When tricarbonyl(trimethylenemethane)ruthenium adsorbed on a full inhibitor layer of butyl(dimethylamino)dimethylsilane (bound by SiMe2(nBu)(NMe2) → SiC8H20N* + ½ H2; 1.9 per nm²), less one molecule per cell, on bare Ru(0001) (1.57 nm² cell) is calculated with r2SCAN+rVV10, the minimum adsorbate–surface Ru–Ru distance is 2.69 angstrom, the shortest distance from the molecule's C to the surface's Ru is 1.90 angstrom, the precursor Ru height above the top non-hydrogen atom of the undisturbed layer is -4.7 angstrom and the net QTAIM (Bader) charge of the adsorbed species is -1.13 e.